Simulation summary

r2SCAN+rVV10 predicts that monoclinic IrBa2S in P21/m, monoclinic has a free-carrier plasma energy without interband screening of 1.68 eV, a smallest eigenvalue of the unscreened plasma frequency tensor of 0.45 eV, a position of the lowest plasmon resonance of 11.27 eV, a solar absorptivity of the opaque material of 68 %, a luminous transmittance of a 10 nm thick film of 48 % and a width of the photon-energy range with hyperbolic dispersion of 0.45 eV.
DFT (r2SCAN) gives orthorhombic ordered Hf0.5Zr0.5Si in Pmc21, orthorhombic a free-carrier plasma energy without interband screening of 2.87 eV, a position of the lowest plasmon resonance of 18.45 eV, a solar absorptivity of the opaque material of 45 %, a luminous transmittance of a 10 nm thick film of 27 %, a width of the photon-energy range with hyperbolic dispersion of 0.00 eV and a ⟨ε_2^inter⟩ (800–2500 nm) of 40.
DFT (r2SCAN) gives orthorhombic AlMoW2 in Ama2, orthorhombic a free-carrier plasma energy without interband screening of 4.46 eV, a smallest eigenvalue of the unscreened plasma frequency tensor of 4.27 eV, a position of the lowest plasmon resonance of 22.13 eV, a solar absorptivity of the opaque material of 40 %, a luminous transmittance of a 10 nm thick film of 14 % and a width of the photon-energy range with hyperbolic dispersion of 0.00 eV.
DFT (r2SCAN) gives orthorhombic Pt6Pd2La2Sb in Amm2, orthorhombic a free-carrier plasma energy without interband screening of 3.42 eV, a smallest eigenvalue of the unscreened plasma frequency tensor of 2.37 eV, a position of the lowest plasmon resonance of 11.88 eV, a localised surface plasmon Q factor (−ε_1/ε_2) for 633 nm light of 0.22, a solar absorptivity of the opaque material of 40 % and a luminous transmittance of a 10 nm thick film of 24 %.
DFT (r2SCAN) gives monoclinic La6O5N in C2/m, monoclinic a free-carrier plasma energy without interband screening of 5.82 eV, a smallest eigenvalue of the unscreened plasma frequency tensor of 5.60 eV, a position of the lowest plasmon resonance of 2.66 eV, a width of the transparent window on the high-energy side of the plasmon of 0.15 eV, a localised surface plasmon Q factor (−ε_1/ε_2) for 633 nm light of 2.6 and a solar absorptivity of the opaque material of 26 %.
DFT (r2SCAN) gives orthorhombic Al4Au4Mg3 in Immm, orthorhombic a free-carrier plasma energy without interband screening of 5.76 eV, a smallest eigenvalue of the unscreened plasma frequency tensor of 5.27 eV, a position of the lowest plasmon resonance of 12.16 eV, a localised surface plasmon Q factor (−ε_1/ε_2) for 633 nm light of 0.91, a solar absorptivity of the opaque material of 26 % and a luminous transmittance of a 10 nm thick film of 25 %.
DFT (r2SCAN) gives tetragonal ZnPd3Sr2Sb4 in P-4m2, tetragonal a free-carrier plasma energy without interband screening of 3.69 eV, a smallest eigenvalue of the unscreened plasma frequency tensor of 2.51 eV, a position of the lowest plasmon resonance of 13.11 eV, a solar absorptivity of the opaque material of 47 %, a luminous transmittance of a 10 nm thick film of 48 % and a width of the photon-energy range with hyperbolic dispersion of 0.00 eV.
DFT (r2SCAN) gives orthorhombic Au3Y2Si in Fmmm, orthorhombic a free-carrier plasma energy without interband screening of 3.84 eV, a smallest eigenvalue of the unscreened plasma frequency tensor of 3.07 eV, a position of the lowest plasmon resonance of 12.90 eV, a localised surface plasmon Q factor (−ε_1/ε_2) for 633 nm light of 0.51, a solar absorptivity of the opaque material of 40 % and a luminous transmittance of a 10 nm thick film of 41 %.